Calculated properties

RPBE on rescaled r2SCAN geometries gives an unsupported nanowire of diameter 0.66 nm with its axis along [110], made of Al (Fm-3m) (6 atoms per repeat) (remark: this method missed its lab check on elements' work functions) a work function Φ of 4.29 eV.